Calculated properties

[DD-r2SCANH] Ca4As2BrI (space group R-3m): computed band gap = 2.7 eV
[HSE06] Al5Sb3Se3 (space group Pmm2), +2.4% uniaxial strain along [010]: a-axis length = 4.161 angstrom, b-axis lattice constant = 12.75 angstrom, unit cell dimension c = 5.971 angstrom, calculated density = 3.862 g/cm³, mean distance to the closest neighbouring atom = 2.476 angstrom, minimum first-shell distance around Se = 2.331 angstrom